non-polar orthorhombic (Pbcn) HfO2 with Se on 3.12% of the anion sites, stress-free, Hf32O62Se2 cell
functional: r2SCAN+rVV10
mean q<sub>B</sub>(Hf): 2.72 e
mean q<sub>B</sub>(O): -1.37 e
mean q<sub>B</sub>(Se): -1.08 e